Calculated properties

| Compound | Symmetry | System | Theory | Remark | Result |
|---|---|---|---|---|---|
| Ga₂Cu₉Sc | R3̄m | In_Ga defect, substituted fraction x = 1/8 | PBEsol | - | cell parameter a 4.832 Å; lattice constant c 23.57 Å; ⟨d_NN⟩ (dopant site, 16-fold coordination) 2.919 Å; change in cell volume per atom 0.746 % |
| MoTaZr₂C₄ | P1 | Ti_Ta defect, substituted fraction x = 1/4 | r2SCAN | doubtful: the cells may differ in a second way, such as a distortion that only some of them made, so their differences needn't come from the stated change | cell parameter a 3.222 Å; lattice parameter b 5.556 Å; lattice constant c 5.576 Å; ⟨d_NN⟩ (dopant site, 6-fold coordination) 2.238 Å; change in cell volume per atom -0.148 % |
| Zn₄Pt₃Rh | P4/mmm | Pd_Pt defect (site 2 of 3), doped with 16.7% palladium | r2SCAN | - | cell parameter a 4.280 Å; lattice constant c 6.037 Å; ⟨d_NN⟩ (dopant site, 8-fold coordination) 2.602 Å; change in cell volume per atom -0.211 % |
| Bi₂MgBa₂ | C2/c | - | r2SCAN | - | cell parameter a 10.43 Å; lattice parameter b 14.61 Å; lattice constant c 7.192 Å |